Computed values

Within r2SCAN, an intermetallic MnPd2Cd(001) slab [P2/m] is found to have an adsorption energy of whole H2S in r2SCAN of -0.24 eV. Within r2SCAN, a (001) slab of magnesium palladium telluride MgPd5Te [P4/mmm] is found to have an adsorption energy of whole H2S in r2SCAN of -0.32 eV. Within r2SCAN, a (110) slab of palladium telluride Pd3Te2 [Cmcm] is found to have an adsorption energy of whole H2S in r2SCAN of -0.43 eV. Within r2SCAN, an intermetallic Co5Ni2(112) slab [C2/m] is found to have an adsorption energy of whole H2S in r2SCAN of -0.66 eV. an intermetallic TiNi5Pb2(001) slab [I4/mmm] was studied in r2SCAN, where its adsorption energy of whole H2S in r2SCAN equals -0.12 eV.